- interstitial H solute at the symmetric Σ5 (210) grain boundary with tilt axis [001] in CsCl-structure NiAl, boundary loaded with 1.36 solute atoms per nm²: r2SCAN (remark: not checked against measurements) ΔE_seg, most stable site, referenced to the like site in bulk NiAl (negative for binding) -0.69 eV